DFT results

DFT (PBEsol) run on monoclinic Li₂SnI₄ (#12) finished: hole effective mass mh* harmonically averaged over directions = 0.533 mₑ
DFT (PBEsol) run on tetragonal TaNbCu₃Ti₃ (#99) finished: lowest q = 0 optical phonon frequency ν_opt (minus sign if imaginary) = 98.20 cm-1
r2SCAN+D4 run on orthorhombic Si₂CN₄ (#41), (001) plane strained biaxially by -0.5% (remark: without LO-TO splitting) finished: highest optical phonon frequency at Γ = 2354 cm-1
DFT (PBEsol) run on monoclinic La₂Y₂PSbBi₂ (#10), (100) plane strained biaxially by -2.4% finished: lowest q = 0 optical phonon frequency ν_opt (minus sign if imaginary) = 53.36 cm-1
MS0 run on monoclinic HfNbSe₄ (#10) (remark: doubtful: it includes the strain energy of another functional's geometry) finished: formation energy from the elements = -1.04 eV per atom
DFT (PBEsol) run on orthorhombic CaLaRhPt (#38), constrained to the CaLaRhNi lattice finished: lowest q = 0 optical phonon frequency ν_opt (minus sign if imaginary) = 72.56 cm-1
r2SCAN+D3(BJ) run on MgCd3S2Se2 (Fmm2) finished: volume per atom = 25.9 A^3/atom
DD-r2SCANH run on Li2InGaSe4 (I-4) finished: calculated band gap = 3.43 eV